Simulation summary

MgRh2ZnGa2 (space group P-3m1, No. 164)
functional: r²SCAN
resistivity times mean free path along worst axis: 11.6 ×10⁻¹⁶ Ω m²

Rb3Ag2PdF9 (space group P-3m1, No. 164)
functional: r²SCAN
resistivity times mean free path along worst axis: 63.0 ×10⁻¹⁶ Ω m²
spin polarisation of current: 100 %

La4RuGa3 (space group Pmm2, No. 25)
functional: r²SCAN
resistivity times mean free path along worst axis: 34.9 ×10⁻¹⁶ Ω m²
spin polarisation of current: 0.0 %

La2Ni3RhSn4 (space group P-4m2)
functional: r²SCAN
resistivity times mean free path along worst axis: 23.8 ×10⁻¹⁶ Ω m²
spin polarisation of current: 13 %

LaNiPt2Al4 (space group R-3m, No. 166)
functional: r²SCAN
resistivity times mean free path along worst axis: 21.6 ×10⁻¹⁶ Ω m²

PrZnSn (space group P63/mmc)
functional: r²SCAN
resistivity times mean free path along worst axis: 102 ×10⁻¹⁶ Ω m²

HoAu4 (space group I4/m)
functional: r²SCAN
resistivity times mean free path along worst axis: 17.7 ×10⁻¹⁶ Ω m²

YMn4Ga4Al4 (space group I4/mmm, No. 139)
functional: r²SCAN
resistivity times mean free path along worst axis: 18.7 ×10⁻¹⁶ Ω m²
spin polarisation of current: 27 %